We ran PBE+D3(BJ) on GaAlSe3 (Pmn21) and found that its hole eff. mass (directional harmonic avg.) is 0.915 m_0.